## initially bare W(110), after adsorbing 1.2 S per nm², 0.85 nm² cell
r2SCAN+rVV10 results
remark: from a provisional projection
average back-bond ICOHP to W before surface modification (bonds that stay intact, surface W that receives 1 added S): -2.59 eV
final-state average ICOHP of the unbroken back bonds to W of surface W atoms having 1 added S neighbors: -2.41 eV